Simulation summary

gas-phase dissociative ionization e⁻ + GeHMe3 → GeMe3⁺ + H + 2 e⁻
functional: B2GP-PLYP-D3(BJ)//ωB97X-D3(BJ)
remark: not checked against measurements
reaction threshold energy from thermochemistry at 0 K: 9.82 eV

gas-phase reaction Li(allyl) → Li + allyl
functional: a collision-limit estimate on PBE0-D3(BJ)
remark: not checked against measurements
log10 of the upper limit to the high-pressure-limit rate constant (s⁻¹) at 200 °C: -5.6
log10 of the upper limit to the high-pressure-limit rate constant (s⁻¹) at 300 °C: -1.8
log10 of the upper limit to the high-pressure-limit rate constant (s⁻¹) at 400 °C: 0.9

tetragonal ZrCo₂Si₂ (I4/mmm)
functional: r2SCAN + SOC
remark: not checked against measurements
a-axis Drude plasma energy squared: 13.8 eV²
c-axis Drude plasma energy squared: 30.8 eV²

C–N bond scission of adsorbed CN to C* and N* on Ru(0001)
functional: rev-vdW-DF2
remark: not checked against measurements
reaction energy relative to isolated adsorbed species, without coadsorbate interactions: -0.95 eV

2×1-reconstructed Si(100) slab with both atoms of every dimer singly H-terminated, C atom (in CH3; bonded to 3 H, and to Si of the surface) of reacted ZnMe2 (split into CH3Zn (on Si) and CH3 (on Si)), coverage 0.85 per nm²
functional: HSE06 ΔSCF on r2SCAN+rVV10 geometries
remark: its lab check passed, but had no case like this; other products may be lower
C 1s XPS binding energy referred to the vacuum level of the surface before adsorption and calibrated to a single measured peak: 289.03 eV

the reaction SiI3N(CH3)2* → SiI2N(CH3)2* + I* on Si-terminated Mo3Si(110)
functional: r2SCAN+rVV10//rev-vdW-DF2
remark: the same calculation in rev-vdW-DF2 missed its lab check; an adsorbate has partly split; DFT didn't follow the whole path
transition-state energy relative to the adsorbed reactant: 0.32 eV

orthorhombic YPdGa₂ (Cmcm), r2SCAN structure, axes a < c < b
functional: r2SCAN + SOC + Boltzmann transport with a constant mean free path
remark: not checked against measurements
transverse ordinary magnetoresistance Δρ/ρ_0 (three-axis mean, B × mean free path = 100 T·nm): 1.3 %
transverse ordinary magnetoresistance Δρ/ρ_0 (three-axis mean, B × mean free path = 1000 T·nm): 31 %
relative resistivity change from orbital motion in a longitudinal magnetic field, averaged over three axes at Bℓ = 100 T nm: 0.27 %
relative resistivity change from orbital motion in a longitudinal magnetic field, averaged over three axes at Bℓ = 1000 T nm: 8.0 %

HfBe2 (P6/mmm), r2SCAN structure
functional: LAK
remark: the lattice has imaginary phonons at 295 K in one or more functionals
specific Sharvin conductance, (0001) plane: 0.909 ×10¹⁵ S/m²
specific Sharvin conductance, (101̄0) plane: 0.760 ×10¹⁵ S/m²
specific Sharvin conductance, (112̄0) plane: 0.776 ×10¹⁵ S/m²
specific Sharvin conductance, (101̄1) plane: 0.894 ×10¹⁵ S/m²

CH₂CHNH(a) → CH₂CHN(a) + H(a) on NiAl(110)-Al/Ni
functional: optB88-vdW//rev-vdW-DF2
remark: the same calculation in rev-vdW-DF2 missed its lab check
transition-state energy relative to the adsorbed reactant: 1.05 eV

isolated neutral Zr–Pd atom pair, lowest electronic state found, relative to the separate atoms
functional: scalar-relativistic ωB97M-V
remark: not checked against measurements
interatomic potential at 0.3 Å: 10879.5 eV
interatomic potential at 0.35 Å: 7438.9 eV
interatomic potential at 0.4 Å: 5222.3 eV
interatomic potential at 0.45 Å: 3672.8 eV
interatomic potential at 0.5 Å: 2665.8 eV
interatomic potential at 0.6 Å: 1516.3 eV

w-ZnO with 25% Mg on the cation sublattice, ordered as complete columns parallel to c, stress-free, Zn36Mg12O48 cell, lowest unconstrained path found for polarization reversal in 48 formula units
functional: HSE06 on r2SCAN+rVV10 geometries
theoretical energy band gap (at the transition state): 3.1 eV

clean (100) surface of TiN, Si atom (in C4H12NSi; bonded to N and 2 C, and to Ti of the surface) of the adsorbed product of the step SiMe2(NMe2)2 → SiMe2(NMe2)* + NMe2*, coverage 0.86 per nm²
functional: PBEsol ΔSCF on r2SCAN+rVV10 geometries
remark: its lab check passed, but had no case like this; the product may have lower forms; the hole is probably overscreened in this small cell
Si 2p3/2 core-electron binding energy (CEBE) from E_F on a scale anchored to one measured line: 100.06 eV

amorphous In-Ga-O with In:Ga = 1:5, O atom (bonded to 3 Ga; 3.70 Å from the defect) at an O vacancy holding one H (charge -1; as H on metal; the missing O was bonded to 1 In and 2 Ga; nearest metals Ga at 1.9 Å, In at 2.0 Å, Ga at 2.4 Å, Ga at 3.4 Å and Ga at 3.6 Å)
functional: LAK on r2SCAN geometries
remark: such values missed their lab check; a learned potential made the glass; metals trap two of the electrons, and in HSE06 such forms are almost never as stable as charge +1
NQCC C_Q for ¹⁷O: 5.49 MHz

cubic Ge (Fd3̄m), under a constant hydrostatic tension of 2 GPa, in shear on (111) along [11-2], other stresses relaxed, stress and strain counted from the hydrostatic state
functional: PBEsol
true shear stress at a shear strain of 21%: 4.74 GPa
true shear stress at a shear strain of 24.5%: 4.89 GPa
true shear stress at a shear strain of 28%: 4.90 GPa
true shear stress at a shear strain of 31.5%: 4.85 GPa
true shear stress at a shear strain of 35%: 4.68 GPa

InGaZnO₄ in a low-density amorphous state at 5.53 g/cm³, O atom (bonded to 2 In and 2 Ga; 3.76 Å from the defect) at an O vacancy (charge +2; the missing O was bonded to 2 In, 1 Ga and 1 Zn; nearest metals Zn at 2.2 Å, In at 2.5 Å, In at 2.6 Å, Ga at 3.0 Å and Ga at 3.3 Å)
functional: r²SCAN
remark: not checked against measurements; a learned potential made the glass; includes a lasting rearrangement of the glass; without the cell's charged background, about 0.2 eV higher per unit of positive charge; with the core hole its sign may differ
initial-state oxygen 1s core-electron binding energy minus its mean value in the film without defects: 0.01 eV
ΔE_B(O 1s, initial state) with respect to the same site in the defect-free cell: -0.06 eV

amorphous In-Ga-Zn-O (In:Ga:Zn = 5:1:3), O atom (of those within 4 Å) whose 1s level changes most at an O vacancy holding two H (charge 0)
functional: HSE06 ΔSCF on r2SCAN geometries
remark: not checked against measurements; a learned potential made the glass; some sites include a lasting rearrangement of the glass
mean O 1s core-level binding-energy shift over 4 sites (relative to the O mean in the defect-free film): -0.10 eV
minimum ΔE_B(O 1s) over 4 sites, referenced to the mean for O in the defect-free film: -0.96 eV
XPS binding-energy shift of O 1s from the oxygen average in the defect-free film (highest value among 4 sites): 0.42 eV
O 1s XPS BE shift variability between sites (1 SD, n = 4): 0.61 eV